When Ga4Ge3Se4Sn (Cm) is calculated with rVV10, the density ρ is 4.859 g cm⁻³, the mean nearest-neighbour distance is 2.517 Å, the a-axis lattice constant is 22.71 Å, the b lattice parameter is 4.028 Å, the length of lattice vector c is 6.996 Å and the ∠(a, c) of the conventional cell is 95.75 °.
We ran DFT (r2SCAN) on Au7Cu (Fm-3m) and found that its density ρ is 17.71 g cm⁻³, its mean nearest-neighbour distance is 2.881 Å, its a-axis lattice constant is 8.147 Å and its average Au-site bond length (12 nearest neighbors) is 2.881 Å.
When Ca4GaP (P4/mmm) is calculated with DFT-PBEsol, the density ρ is 2.502 g cm⁻³, the mean nearest-neighbour distance is 3.039 Å, the a-axis lattice constant is 4.984 Å, the length of lattice vector c is 6.974 Å and the average P-site bond length (8 nearest neighbors) is 3.038 Å.
When CdMg4SSe4 (Imm2) is calculated with DFT-PBEsol, the density ρ is 3.593 g cm⁻³, the mean nearest-neighbour distance is 2.543 Å, the a-axis lattice constant is 4.192 Å, the b lattice parameter is 4.193 Å, the length of lattice vector c is 29.32 Å and the average Mg-site bond length (4 nearest neighbors) is 2.543 Å.
When CoNNi2Ti (P4/mmm) is calculated with DFT-PBEsol (remark: doubtful), the density ρ is 7.481 g cm⁻³, the mean nearest-neighbour distance is 2.027 Å, the a-axis lattice constant is 3.771 Å, the length of lattice vector c is 3.718 Å and the average Ti-site bond length (12 nearest neighbors) is 2.654 Å.
When silver hexafluorophosphate (Fm-3m) is calculated with DFT-PBEsol, the density ρ is 3.144 g cm⁻³, the mean nearest-neighbour distance is 1.729 Å, the a-axis lattice constant is 8.114 Å and the average Ag-site bond length (6 nearest neighbors) is 2.428 Å.
We ran DFT (r2SCAN) on GaBP2 (Cm) and found that its density ρ is 3.779 g cm⁻³, its mean nearest-neighbour distance is 2.087 Å, its a-axis lattice constant is 12.99 Å, its b lattice parameter is 3.488 Å, its length of lattice vector c is 6.177 Å and its ∠(a, c) of the conventional cell is 116.5 °.
We ran hybrid DFT (HSE06) on Br3ClGeK2 (Immm) and found that its density ρ is 2.963 g cm⁻³, its mean nearest-neighbour distance is 2.866 Å, its a-axis lattice constant is 5.211 Å, its b lattice parameter is 5.450 Å, its length of lattice vector c is 16.81 Å and its average K-site bond length (9 nearest neighbors) is 3.628 Å.